Calculated properties

| Formula | Space group | System | Functional | Surface energy [J/m2] |
|---|---|---|---|---|
| (001) RbCuTe<sub>3</sub> surface | C2/c | 3.8 Å film | GGA-PBEsol | 0.28 |